{"compound": "Nb3In", "space_group": "Pm-3n", "method": "LAK", "density of states within about 0.2 eV of the Fermi level [states/eV per atom]": 1.439}
{"compound": "Sc3CoAg2", "space_group": "Cmmm", "system": "+2.4% biaxial strain in the (001) plane, other dimensions held", "method": "r²SCAN+rVV10", "calculated band gap [eV]": 0.0}
{"compound": "SiH₃BrClF", "space_group": "No. 62", "method": "vdW-DF-cx", "remark": "doubtful", "hole mass (harmonic mean over directions) [m_e]": 3.734}
{"compound": "Co", "space_group": "Fm-3m", "method": "PET-OMat-S (machine-learned potential)", "energy relative to the Pm-3n structure [meV/atom]": -82.64}